Simulation summary

zinc-blende MnN [F-43m, #216]; PBEsol; ΔH_f: -0.48 eV atom⁻¹
orthorhombic W2MoSi6 [C222, #21]; PET-OMat-S (machine-learned potential); volume per atom: 13.6 A^3/atom
monoclinic In2GeSiO7 [Cm, #8], -0.8% equibiaxial strain in (100); PBEsol; volume per atom: 12.4 A^3/atom
monoclinic Y2Sc4InN7 [Cm, #8], uniaxial [100] strain of -2.25%; PET-OMAD-S (machine-learned potential); volume per atom: 12.1 A^3/atom
tetragonal LaLuTi2O6 [P4/mmm, #123]; RPBE (remark: doubtful: it includes the strain energy of another functional's geometry); ΔH_f: -2.82 eV atom⁻¹
rhombohedral CdMnSe2 [R-3m, #166], uniaxial [0001] strain of +1.5%; MACE-MPA-0 (machine-learned potential); ΔE vs. the undeformed cell: 1.017 meV/atom; axial stress under uniaxial loading (tensile positive): 0.990 GPa
tetragonal MnFePd6 [P4/mmm, #123]; PBEsol; density of electronic states g(E) within roughly 0.2 eV on either side of the Fermi level: 0.710 states/eV per atom; spin polarization P close to the Fermi level: -16.77 %; highest spin magnetic moment among all atomic sites: 3.800 μB
monoclinic Na2CdSnSe4 [C2/m, #12], (010) biaxial strain, ε_∥ = -2.25%, ε_⊥ = 0; PBEsol; average nearest-neighbor distance: 2.745 Å; d_min(Se–first shell): 2.642 Å; longest Se bond length in the first coordination shell: 2.984 Å
monoclinic ZrTi3O8 [Cm, #8], at 5 GPa; PBEsol (remark: doubtful); harmonic average of the effective mass of holes over crystal directions: 3.247 m_e
trigonal ScInN2 [P3m1, #156], (0001) biaxial strain, ε_∥ = +1.5%, ε_⊥ = 0; B3LYP; calculated band gap: 2.81 eV
L12 TaRh3 [Pm-3m]; PBE; lowest Γ-point phonon frequency excluding acoustic modes (imaginary reported as negative): 122.2 1/cm
trigonal SnSi2Ge3 [P3m1, #156], +1% equibiaxial strain in (0001); WC; density of electronic states g(E) within roughly 0.2 eV on either side of the Fermi level: 0.041 states/eV per atom